## LaY2Mg (P4/mmm)
DFT (r2SCAN) results
bulk modulus K: 35 GPa

## ordered RaSe$_{0.25}$S$_{0.75}$ (#65)
r²SCAN+rVV10 results
formation energy relative to the convex hull: 5 meV atom⁻¹
cohesive energy per atom: 4.60 eV/atom
density: 6.12 g cm⁻³
ΔH$_{f}$ (incl. SOC): -2.274 eV/atom

## Ta2NiPt (P4mm)
DFT (r2SCAN) results
remark: metallic, and in good metals electrons carry most of the heat
ratio of bulk to shear moduli (K/G): 2.58
longitudinal speed of sound: 4.69 km/s
transverse sound velocity: 2.37 km/s
average sound speed v$_{avg}$: 2.66 km/s
θ$_{D}$: 317 K
minimum lattice thermal conductivity: 0.84 W/(m·K)

## Sn(BF$_{4}$)I (#12)
r²SCAN+rVV10 shifted to the HSE06 gap results
refractive index along the b axis at 589 nm: 1.69
refractive index at 589 nm in a direction 16° from the a axis: 2.00
n(589 nm) at 40° from c: 2.05

## Nb2Ga (I4/mcm)
DFT (r2SCAN) results
resistivity–mean free path product along the worst axis: 18.5 ×10⁻¹⁶ Ω m²

## YRuSi$_{2}$ (#62)
DFT (r2SCAN) results
theoretical energy gap: 0.00 eV

## VCo$_{2}$Ni (#123)
DFT (r2SCAN) results
mean atomic volume: 10.9 Å3/atom

## Ti$_{2}$FeRu (#225)
DFT (r2SCAN) results
interband ε$_{2}$ at 3 eV: 28
interband ε$_{2}$ at 5 eV: 12

## Tm$_{2}$MoSbO$_{8}$ (#65)
r²SCAN+U results
absolute local spin moment on Mo with SOC included and 4f moments omitted: 0.52 μB

## CuZn2WO6 (P1)
hybrid DFT (HSE06) results
theoretical energy gap: 3.46 eV

## Na$_{2}$H$_{2}$S (#139)
DFT (r2SCAN) results
effective mass of electrons in the (001) plane: 0.60 mₑ
m$_{e}$* along c: 0.30 mₑ

## C4H2Cl2N2 (P21/c)
r²SCAN+rVV10 results
dE_g/dP: -124 meV/GPa
theoretical dE_g/d ln V: 1.46 eV
theoretical derivative of the smallest direct gap with respect to ln V: 1.39 eV
B: 11.8 GPa